First-principles data

BCl3 adsorbed on Cl-terminated Si(111), with one Cl on each top Si atom, coverage 0.87 per nm², intact; rev-vdW-DF2//r²SCAN+rVV10 (remark: not checked against measurements); adsorption energy (negative if bound): -0.26 eV
In-Ga-Zn oxide (amorphous, 1:2:1 metal atomic ratio), In atom (neighbours O at 2.12, 2.15, 2.17 and 2.27 Å; nearest metal Zn at 3.16 Å; 1.84 Å from the defect) with the most spin in its sphere at an O vacancy (charge +1; the missing O was bonded to 1 In and 2 Zn; nearest metals Zn at 1.8 Å, In at 1.8 Å, Zn at 1.9 Å, Ga at 3.5 Å and Ga at 3.7 Å); DFT-r2SCAN (remark: not checked against measurements; a learned potential made the glass; this method's Ga and In couplings were 30 to 70% too small in two measured radicals; the isotropic part lacks core polarization; this form is never the stable one in HSE06); isotropic ¹¹⁵In hyperfine coupling: 4193 MHz; principal ¹¹⁵In hyperfine value (smallest in size): 4118 MHz; principal ¹¹⁵In hyperfine value (middle in size): 4122 MHz; principal ¹¹⁵In hyperfine value (largest in size): 4339 MHz
cubic indium oxide, Cr_In, on the In site with 6 O neighbours at a mean 2.19 Å, net spin 1 μB at charge +2 and 2 μB at charge +1; HISS (remark: this method missed its lab check); transition level above valence band (+2/+1): 0.65 eV; transition level below conduction band (+2/+1): 2.90 eV
substitutional Si at a lattice site 2.3 Å below the stepped Mo(321) surface; rev-vdW-DF2 (remark: this method missed its lab check on pure metals); substitution energy (Si taken from solid Si, Mo returned to solid Mo): -0.36 eV; segregation energy (from the like site 4.0 Å deep, negative if this site is favored): 0.00 eV
amorphous SiO2 film surface with an areal OH density of 4.1/nm², reaction O-H* + MoO2Cl2 → O-MoO2Cl* + HCl at a full inhibitor layer of butanoic acid (bound by nPrCOOH + OH* → C4H7O2* + H2O; 3.4 per nm²), less one molecule per cell,, 1.45 nm² cell, gas at 10 Pa; transition-state theory on ωB97M-V//r²SCAN+rVV10 (remark: not checked against measurements; one patch of a glass that a learned potential made; the slab has a lower form; with estimated vibrations); Arrhenius activation energy of the reaction from the adsorbed state (400 °C): 0.48 eV; log10 of the rate constant of the reaction from the adsorbed state in s⁻¹ (400 °C): 9.6; log10 of the reverse rate constant in s⁻¹ (400 °C): 10.9; log10 of the reaction probability per collision (400 °C): -2.6
Heusler LiNi2Sn; r²SCAN + spin-orbit coupling (remark: not checked against measurements; the lattice has imaginary phonons at 295 K in one or more functionals); ballistic conductance per area (across the (001) plane): 0.998 ×10¹⁵ S/m²; ballistic conductance per area (across the (110) plane): 1.01 ×10¹⁵ S/m²; ballistic conductance per area (across the (111) plane): 1.04 ×10¹⁵ S/m²; ballistic conductance per area (mean over all planes): 1.02 ×10¹⁵ S/m²
elementary step SiI3N(CH3)2* + * → SiI2N(CH3)2* + I* on TaSi2(10-12) with Si termination; rev-vdW-DF2 (remark: this method missed its lab check); activation barrier from the adsorbed reactant: 0.09 eV; energy of the transition state relative to the gas-phase reactant: -0.86 eV
single interstitial Li atom in a-Ta2N, relaxed from the largest voids, mean over sites; DFT-r2SCAN (remark: this method missed its lab check; a learned potential made the glass; the glass settled further at some sites; other atoms move most in some hops; single hops understate the barrier to diffusion); barrier of the easiest single hop: 1.41 eV; solution energy at the easiest hop's saddle (against bulk Li): 1.18 eV
gas-phase reaction [Sc(NCO)3]2 → 2 Sc(NCO)3; ωB97M(2)//PBE0-D3(BJ) (remark: not checked against measurements); dissociation enthalpy at 298 K: 234.9 kJ/mol
gaseous MoO2Cl(NEtMe), name: chloro(ethylmethylamido)dioxomolybdenum; ωB97M-V//ωB97X-D3(BJ); root-mean-square radius of the orbital emptied by vertical ionization: 1.9 Å
gas-phase abstraction MoH2Cp2 + NH2 → MoHCp2 + NH3; ωB97X-D3(BJ); activation entropy at 298 K and 1 bar (from separated reactants, doublet path): -121.2 J/(mol K); zero-point contribution to the activation enthalpy (from separated reactants, doublet path): 5.3 kJ/mol
dissociation of adsorbed cyclo[CCCH2CHCHCHCH2CH] into cyclo[CCCH2CHCHCCH2CH]* and H* on Rh(111); harmonic transition-state theory on RPBE//rev-vdW-DF2; log10 of the forward rate constant in s⁻¹ (200 °C): 6.0; log10 of the forward rate constant in s⁻¹ (300 °C): 7.2; log10 of the forward rate constant in s⁻¹ (400 °C): 8.1; log10 of the backward rate constant in s⁻¹ (300 °C, per site at unit coverages): 7.2